According to r²SCAN+rVV10, a shorted capacitor of wurtzite ZnO (0001) between WSi2(110) electrodes (8 cation planes thick, tetragonal WSi2 strained to fit the film, abrupt single-domain model, at the interface that the polarization points away from) (remark: not checked against measurements; the electrode is strained by up to 5.8%) has an area-normalised count of contacts from film oxygen to electrode silicon of 4.8 per nm², a min. contact length (film O to electrode Si) of 1.75 Å, an interatomic distance averaged over O(film)···Si(electrode) contacts of 1.76 Å, an area-normalised count of contacts from film oxygen to electrode tungsten of 4.8 per nm², a min. contact length (film O to electrode W) of 2.32 Å and an interatomic distance averaged over O(film)···W(electrode) contacts of 2.36 Å.